We ran transition-state theory on HSE06-D3(BJ)//r²SCAN+rVV10 on the reaction NH2N(CH3)2(g) → NH2* + N(CH3)2* (dissociative adsorption; NH2 goes to the Ga rest atom and N(CH3)2 to the Ga adatom) at an adatom and the nearest rest atom (bare Ga and bare Ga) on clean GaN(0001) surface with gallium adatoms in a (2×2) arrangement (in-plane supercell area 1.05 nm²) (remark: r2SCAN+rVV10 missed its lab check on barriers) and found that its log10 of the rate of crossing the barrier in s⁻¹ (from the gas at 1 Torr, per free site, 700 °C) is 3.4, its log10 of the rate of crossing the barrier in s⁻¹ (from the gas at 1 Torr, per free site, 900 °C) is 3.2, its log10 of the rate of crossing the barrier in s⁻¹ (from the gas at 1 Torr, per free site, 1100 °C) is 3.0, its log10 of the rate constant of crossing the barrier in s⁻¹ (from the adsorbed state, 700 °C) is 7.3, its log10 of the rate constant of crossing the barrier in s⁻¹ (from the adsorbed state, 900 °C) is 8.4 and its log10 of the rate constant of crossing the barrier in s⁻¹ (from the adsorbed state, 1100 °C) is 9.2. We ran transition-state theory on RPBE//r²SCAN+rVV10 on the reaction GeH4(g) → GeH3* + H* (dissociative adsorption; GeH3 goes to the C atom and H to the Si atom) at two bonded surface atoms (bare Si and bare C) on otherwise H-passivated 4H-SiC (11-20) surface (A_cell = 1.07 nm²) (remark: r2SCAN+rVV10 missed its lab check on barriers) and found that its log10 of the rate of crossing the barrier in s⁻¹ (from the gas at 1 Torr, per free site, 1100 °C) is 0.7, its log10 of the rate of crossing the barrier in s⁻¹ (from the gas at 1 Torr, per free site, 1350 °C) is 1.1 and its log10 of the rate of crossing the barrier in s⁻¹ (from the gas at 1 Torr, per free site, 1600 °C) is 1.4.